Calculations on LiFePb2O6 (R3) with r2SCAN meta-GGA yield a magnetization M of 0.13 Bohr magnetons per atom.
With AM05, we obtain for MnWV4 (I-4m2) a magnetization M of 0.29 Bohr magnetons per atom.
Calculations on FeIr3 (P4/mmm) (+3.6% biaxial strain in the (110) plane, other dimensions held) with DFT-LDA yield a magnetization M of 0.00 Bohr magnetons per atom.
Calculations on tetragonal MnZn2CoSe4 (No. 111) (+1.5% uniaxial strain along [001]) with HSE06 hybrid DFT yield a magnetization M of 1.00 Bohr magnetons per atom.
Calculations on KCoO2 (P4/nmm) (+2% biaxial strain in the (001) plane) with B3LYP (remark: not the ground state) yield a magnetization M of 1.00 Bohr magnetons per atom.
With LDA+SOC, we obtain for hexagonal titanium arsenide (No. 187) (-3% biaxial strain in the (0001) plane, other dimensions held) a magnetization M of 0.20 Bohr magnetons per atom.
With rVV10, we obtain for rhombohedral vanadium diselenide (No. 160) (at 1 GPa) a magnetization M of 0.30 Bohr magnetons per atom.
Calculations on tetragonal TaFeNiAl (No. 119) with r2SCAN meta-GGA yield a magnetization M of 0.50 Bohr magnetons per atom.
Calculations on TiAu5 (Cmmm) with DFT-LDA yield a magnetization M of 0.00 Bohr magnetons per atom.
With AM05, we obtain for Ta2Ti2MoP5 (P-6m2) a magnetization M of 0.03 Bohr magnetons per atom.
Calculations on tetragonal YMnFeGe2 (No. 119) with PBEsol+SOC (remark: doubtful: the result may owe much to the strain of another method's geometry) yield a magnetization M of 0.80 Bohr magnetons per atom.
Calculations on tetragonal ScMnPt2 (No. 139) with GGA-PBEsol yield a magnetization M of 1.05 Bohr magnetons per atom.